First-principles data

| compound | symmetry | functional | remark | energy of formation [eV per atom] |
|---|---|---|---|---|
| HfZnSb | #129 | DFT (LDA) | doubtful: it includes the strain energy of another functional's geometry | -0.35 |